Simulation summary

crystal & case & method & W-W bond length (min) [Å] & longest W-W bond distance [Å] & length of the W-N bond to the adsorbed species [Å] \\
\hline
adsorbate-free W(110) & surface W atom (bonded to 10 W, and to N of the adsorbate; 0.1 Å above the adsorbate-free surface's top heavy atom) beside intact adsorbed SiMe3(NMe2), adsorbed at a surface density of 0.88 × 10¹⁴ per cm² & r2SCAN+rVV10 & 2.74 & 3.19 & 2.41 \\